DFT results

crystal & space group & system & theory & Curie-Weiss temperature by the fit to orders [K] & measured \\
\hline
CuMnSTe & P3m1, no. 156 & transition: Néel & r2SCAN fit to orders & -428 & - \\
wurtzite MnO & - & transition: Néel & r2SCAN fit to orders & -1503 & MnO (fcc, Fm-3m): Curie-Weiss temperature = -610 K \\
O$_{3}$V$_{2}$ & Ibca, no. 73 & transition: Néel & r2SCAN+U fit to orders & 24 & O3V2 (R-3c): Curie-Weiss temperature = -600 K (fit above the metal-insulator transition) \\
CrMn$_{2}$S$_{2}$Te & Ibam, no. 72 & transition: Néel & r2SCAN fit to orders & -1163 & - \\